Compound, System, Functional, Remark, Frenkel-Kontorova shear soliton energy [eV/nm], Tensile domain wall energy (Frenkel-Kontorova model) [eV/nm], Width of a tensile domain wall in the Frenkel–Kontorova model [nm]
"In2S3 bilayer (α-In2Se3 type) with the upper layer fourfold side down on the lower layer fourfold side up, sliding from AcBbA BcCaB to AcBbA CaAbC", "at +4% biaxial strain, sites lettered from the bottom, anions in capitals", rev-vdW-DF2, not checked against measurements, 0.720, 1.272, 5.04